{"compound": "reaction RuO(PhEt)* → Ru(PhEt)* + O* on Ru(10-15)", "system": "PhEt: ethylbenzene", "method": "rev-vdW-DF2", "remark": "this method puts whole depositions too far uphill", "reaction energy (each species adsorbed separately) [eV]": -0.61}
{"compound": "reaction step from Al(CH3)2* and MoO2Cl2* to Al(CH3)2Cl* and MoO2Cl* on the Mo(110) facet", "method": "rev-vdW-DF2", "remark": "this method puts whole depositions too far uphill", "reaction energy (each species adsorbed separately) [eV]": 0.05}
{"compound": "amorphous SiO2 with 4.1 OH per 100 Å² of surface", "system": "reaction [C5H7O2]* + MoF6 → F* + [C5H7O2]MoF5* at a full inhibitor layer of acetylacetone (enol) (bound by Hacac → C5H7O2* + H*; 0.7 per nm²), A = 1.45 nm² per cell", "method": "optB88-vdW//r2SCAN+rVV10", "remark": "not checked against measurements; a product has no bond to the surface, and might desorb; one patch of a glass that a learned potential made; other bonds change too; the slab has a lower form", "reaction energy (from the separated reactants to the adsorbed products) [eV]": -0.98}